DFT results

crystal	space group	case	method	remark	result
MnCo5Ni4	Pmmm, No. 47	-	GGA-PBEsol	doubtful	mean atomic volume 10.3 A^3/atom
orthorhombic PdSi	-	arsenic-on-palladium substitution, site fraction 1/16	BEEF-vdW	doubtful: it includes the strain energy of another functional's geometry	substitution energy 2.85 eV
RhPd2Cu5	I4/mmm, No. 139	(1 0 0) face, 9.5 Å thick film	r²SCAN	-	density of states within about 0.2 eV of the Fermi energy 0.890 states/eV per atom
Zr3Ga3Al	C2/m, No. 12	(1 0 0) face, 9.7 Å thick film	r²SCAN	-	average nearest-neighbor distance ⟨d_NN⟩ 2.660 Å; vertical distance between the film's topmost and bottommost nuclei 9.410 Å; minimum atomic pair distance r_min 2.489 Å
GaB4AsP3Sb	P1, No. 1	-	r²SCAN	-	mean atomic volume 14.7 A^3/atom
ordered In0.875Ga0.125P0.125As0.875	P1, No. 1	neutral arsenic vacancy (site 2 of 7), supercell size: 32 atoms, reference: pure elements	HSE	doubtful: it includes the strain energy of another functional's geometry	defect formation enthalpy ΔH_f 2.79 eV
Cr2GaN	R3m, No. 160	-	GGA-PBEsol	-	density of states within about 0.2 eV of the Fermi energy 0.948 states/eV per atom; average band velocity magnitude at E_F 2.369 10⁵ m/s; spin polarization ratio near the Fermi energy 9.00 %; Voigt–Reuss–Hill shear modulus 79.08 GPa; Young's modulus (Voigt–Reuss–Hill average) 208.9 GPa; C11 271.3 GPa
IrSn2	Fm-3m, No. 225	scandium-on-iridium substitution, site fraction 1/8	r2SCAN+SOC	-	density of states within about 0.4 eV of the Fermi energy 0.432 states/eV per atom
γ-LiFeO2	-	(0 0 1) face, 8.1 Å thick film	DFT-LDA	-	net magnetization 0.94 μB/atom
corundum-type Ti2O3	R-3c, No. 167	lead-on-titanium substitution, site fraction 1/16	GGA-PBEsol	-	density of states within about 0.4 eV of the Fermi energy 0.541 states/eV per atom
MoCr4	I4/m, No. 87	(1 1 0) face, 9.1 Å thick film	HSE	-	density of states within about 0.2 eV of the Fermi energy 0.525 states/eV per atom
AgCu	P4/nmm, No. 129	(1 0 0) face, 7.1 Å thick film	PET-MAD-S 1.6 (machine-learned potential)	-	E_surf 1.35 J m-2